Calculated properties

Formula	Case	Functional	Remark	Initial-state ΔBE(Ga 1s) vs. the Ga mean in the defect-free film [eV]	Defect-induced initial-state shift in the Ga 1s binding energy of the same atom [eV]
reduced-density amorphous InGaZnO4 (ρ = 4.75 g cm⁻³)	Ga atom (bonded to 4 O; 2.83 Å from the defect) at an O vacancy (charge +2; the missing O was bonded to 1 In and 2 Ga; nearest metals In at 2.5 Å, Ga at 2.6 Å, Ga at 2.8 Å, Zn at 3.3 Å and Zn at 3.3 Å)	r²SCAN	not checked against measurements; a learned potential made the glass; without the cell's charged background, about 0.2 eV higher per unit of positive charge; with the core hole its sign may differ	0.54	0.42